Calculated properties

compound; symmetry; case; lab value; method; remark; surface energy per unit area [J/m²]
KSbS2(0 0 1) surface; C2/c, monoclinic; 14.6 Å film; -; LDA; doubtful: it includes the strain energy of another functional's geometry; 0.25
BaNCSCl(0 1 0) surface; P21/m, monoclinic; 6.9 Å film; -; PBEsol; -; 0.32
CuZn(11-20) surface; R-3m, rhombohedral; 3.9 Å film; -; r2SCAN; -; 1.47
ThCr2Si2-type BaRh2As2(1 0 1) surface; -; 11.5 Å film; -; PBE; doubtful: it includes the strain energy of another functional's geometry; 0.71
Li2BiNbO6(11-20) surface; R-3, rhombohedral; 10.3 Å film; -; LDA; -; 1.25
In5GaAs6(0 1 0) surface; Cm, monoclinic; 13.0 Å film; -; r2SCAN; doubtful: it includes the strain energy of another functional's geometry; 0.58
TiCrSb2; P-3m1; (10-10) surface, 7.0 Å film; -; PBEsol; -; 1.26
IrRhAl2(1 1 0) surface; P4/mmm, tetragonal; 4.2 Å film; -; PET-MAD-S 1.6 (machine-learned potential); -; 2.23
FeB-type TiSi(0 1 0) surface; -; 3.6 Å film; -; PBE; doubtful: it includes the strain energy of another functional's geometry; 1.95
NiCdZnSn(11-20) surface; P3m1, trigonal; 6.3 Å film; -; PBEsol; -; 0.96
Sc2GeHfO7(0 1 0) surface; Cm, monoclinic; 8.8 Å film; -; r2SCAN; -; 1.29
IrCoSi2(0 0 1) surface; P21, monoclinic; 4.6 Å film; -; MACE-MPA-0 (machine-learned potential); -; 1.56
Ta2VC3(0 0 1) surface; Immm, orthorhombic; 13.8 Å film; -; r2SCAN; doubtful: it includes the strain energy of another functional's geometry; 3.62
VGeO4; Cmmm; (100) surface, 12.7 Å film; -; MACE-MPA-0 (machine-learned potential); -; 0.67
thortveitite-type In2Ge2O7; C2/m; (110) surface, 5.2 Å film; -; PBE; doubtful: it includes the strain energy of another functional's geometry; 0.88
ordered WGe0.5Si1.5(0 1 0) surface; Amm2, orthorhombic; 4.6 Å film; -; PET-OMat-S (machine-learned potential); -; 1.86
α-cristobalite-like CO2(0 0 1) surface; P41212, tetragonal; 12.7 Å film; -; MACE-MPA-0 (machine-learned potential); -; -0.41
Ti3Nb(1 0 0) surface; I4/mmm, tetragonal; 5.9 Å film; -; PET-OMAD-S (machine-learned potential); -; 1.77
monoclinic ZrO2(0 1 0) surface; P21/c, monoclinic; 10.4 Å film; ZrO2 (monoclinic, P21/c): mean surface energy = 2.9 J/m² (surface enthalpy, hydrated surface, averaged over facets, calorimetry on nanoparticles); rigid-ion Morse (force field); -; 3.87
AlSb(1 1 0) surface; F-43m, cubic; 19.6 Å film; -; PBEsol; -; 0.63
hexagonal WO3; P6/mmm; (11-20) surface, 12.4 Å film; -; AM05; doubtful: it includes the strain energy of another functional's geometry; 1.15
ε-Cu3Sn; Pmmn; (100) surface, 6.4 Å film; -; r²SCAN+rVV10; doubtful: it includes the strain energy of another functional's geometry; 1.24
vacancy-ordered double perovskite Cs2PbCl6(1 1 1) surface; -; 12.5 Å film; -; PET-MAD-S 1.6 (machine-learned potential); -; 0.09
ilmenite-type ZnTiO3(0001) surface; R-3, rhombohedral; 9.2 Å film; -; PBEsol; -; 0.64